First-principles data

At the DFT-PBEsol level, the (010) surface of Sn2Sb2SeTe4 [Cm] (6.1 Å film) shows an electron affinity (EA) of 3.75 eV. According to DFT-PBE, the LiNbO3-type TiZnO$_3$(11$\bar{2}$0) surface (film 10.3 angstroms in thickness) has an electron affinity (EA) of 4.68 eV. According to DFT-PBEsol, the scheelite-type NaO$_4$I(001) surface [I4$_1$/a] (film 11.7 angstroms in thickness) has an electron affinity (EA) of 6.16 eV. At the DFT (LDA) level, a 2D slab of monoclinic Ge$_2$SSe [P2$_1$/m] (N = 3 layers) shows an electron affinity (EA) of 3.89 eV. According to DFT-PBE, the rhombohedral ZnScInO$_4$(11$\bar{2}$0) surface [R3m] (film 8.5 angstroms in thickness) has an electron affinity (EA) of 3.13 eV. At the DFT-PBEsol level, a 2D slab of InBi$_2$SbTe$_6$ (remark: doubtful) shows an electron affinity (EA) of 4.53 eV. At the HSE06@PBE level, the trigonal AlSrGeH(11$\bar{2}$0) surface [P3m1] (film 8.5 angstroms in thickness) shows an electron affinity (EA) of 3.20 eV. At the PBE0@PBE level, the trigonal YLaO$_3$(11$\bar{2}$0) surface [P3m1] (film 5.7 angstroms in thickness) shows an electron affinity (EA) of 0.86 eV.